First-principles data

compound  symmetry  system  theory  remark  result
a 5-atom Cu cluster on bare RuAl(110)  -  lowest flat-lying form  PBEsol  -  shortest intracluster Cu–Cu distance 2.45 Å; d_min to surface Al 2.36 Å; Q_Bader of the cluster -0.90 e; net spin magnetization of the cluster by Hirshfeld partitioning 0.0 μB; cluster adhesion energy referenced to the unrelaxed gas-phase cluster in its supported shape (positive means bound) 10.27 eV
HCO adsorbed on Ru(0001) precovered with 9.8 CO per nm²  -  1.02 nm² cell  optB88-vdW//rev-vdW-DF2  the same calculation in rev-vdW-DF2 missed its lab check on clean surfaces  energy of formation from CH4(g), H2O(g) and H2(g) 1.29 eV
an isolated pair of neutral Cr and Mo atoms  -  lowest electronic state found, head-on collision, by centre-of-mass energy  scalar-relativistic PBE0  not checked against measurements  apsis of the collision at 1000 eV 0.589 Å; apsis of the collision at 3000 eV 0.4076 Å
BN  F-43m  interstitial Li, in the lowest form on its migration path  PBEsol  not checked against measurements  V_rel (q = +1, EF = VBM) 5.8 Å3; defect relaxation volume in charge state +1 at EF = E_CBM 6.3 Å3
amorphous SiO2 sandwiched between Ru(0001) electrodes with 1.1 additional O atoms/nm²  -  Si atom (bonded to 3 O at 1.62 to 1.67 Å and 1 Si at 2.49 Å; 1.3 Å from the defect's centre; 2.9 Å into the amorphous SiO2 from the electrode's outer plane) at an O vacancy (3.8 Å into the amorphous SiO2 from the electrode's outer plane) in a stack  r2SCAN  one small model of the interface  ground-state net Bader charge on the silicon atom 2.60 e; screening charge (electrons gained) on the core-hole atom in bands within roughly 1 eV of EF 0.01
Ti(CH3)F3 adsorbed on Al-terminated Al3Ti(110)  -  -  rev-vdW-DF2  -  max. Ti-F bond length (adsorbate) 2.02 Å
wurtzite-structure GaN with 45.8% of its cation sites occupied by Sc  -  stress-free, one quasi-random Ga26Sc22N48 cell, single domain  r2SCAN  not checked against measurements  C11 269 GPa; C12 140 GPa; C13 126 GPa; C33 186 GPa; C44 77 GPa
hydroxylated α-Al2O3(0001) with a bridging OH density of 15.3 nm⁻²  -  band of the O-Si stretch of SiH2 bonded to Cl and O (one mode per cell) at the reacting site after the step O-H* + SiH2Cl2 → O-SiH2Cl* + HCl, 1.4 nm² cell  PBEsol  not checked against measurements; the product may have lower forms  IR intensity per cell with the field normal to the surface 66 km/mol
gaseous WO2(NMe2)  -  name: (dimethylamido)dioxotungsten  ωB97M-V without VV10//ωB97X-D3(BJ)  -  dipole moment 5.75 D
amorphous oxide with a metal composition of In:Ga:Zn = 1:2:1  -  Ga atom (bonded to 4 O; 2.99 Å from the defect) at interstitial H (charge +1; as a hydroxyl; nearest metals Ga at 2.4 Å, Ga at 2.4 Å, Zn at 2.4 Å, Ga at 2.7 Å and Zn at 2.9 Å)  HSE06 on r2SCAN geometries  such values missed their lab check; a learned potential made the glass  ⁷¹Ga quadrupole coupling constant (C_Q) 20.3 MHz
CH2C(CH)O* dissociation into CHCO* and CH2* on Cu(111)  -  -  optB88-vdW//rev-vdW-DF2  the same calculation in rev-vdW-DF2 missed its lab check  barrier height from the adsorbed reactant to the transition state 0.99 eV
3C-silicon carbide  F-43m, no. 216  B_C–B_C, in its lowest form at each charge  HSE06  not checked against measurements  lowest diagonal component of the elastic dipole tensor in its principal axes, for charge state +1 and a Fermi level at the valence band edge (positive if it swells the crystal) -3.7 eV; middle eigenvalue of the elastic dipole tensor, charge state +1, EF at the valence band maximum (positive for lattice expansion) 16.1 eV; largest principal value of the elastic dipole tensor in charge state +1 with the Fermi level at the VBM (positive for lattice expansion) 23.9 eV
cluster of 6 Au atoms on the clean Ti termination of TiN(111)  -  unreacted with the surface  r2SCAN+rVV10  this method missed its lab check; a larger cell may hold a lower, longer shape; the program warned about an electronic state; the slab's magnetism may be an artefact  energy of the heaped or upright form less the flat-lying form 1.26 eV
diamond cubic Si  Fd-3m  interstitial Zr, charge +2, spin 1, about C3v symmetry, nucleus: Zr with 10 Si at 2.52 to 2.85 Å, part of the defect and with the most spin  HSE06  hardly checked against measurements for such a metal; much of the isotropic part may be the PAW potential's error; the isotropic part is numerically unsure by about 3 MHz; the orbital term is left out, and may be large; the isotropic part lacks core polarization  ⁹¹Zr isotropic hyperfine coupling constant 29.3 MHz
CH2NCH adsorbed on the Si-terminated TaSi2(10-12) surface  -  -  RPBE//rev-vdW-DF2  the same calculation in rev-vdW-DF2 missed its lab check; the surface itself rearranges  energy of formation from CH4(g), NH3(g) and H2(g) 3.14 eV
NiAs-type rhodium monotelluride  -  r2SCAN structure  PBEsol  -  ballistic-limit conductance per cross-sectional area, current crossing the (0001) plane 0.927 ×10¹⁵ S/m²; ballistic-limit conductance per cross-sectional area, current crossing the (10-10) plane 0.688 ×10¹⁵ S/m²; ballistic-limit conductance per cross-sectional area, current crossing the (11-20) plane 0.703 ×10¹⁵ S/m²; ballistic-limit conductance per cross-sectional area, current crossing the (10-11) plane 0.738 ×10¹⁵ S/m²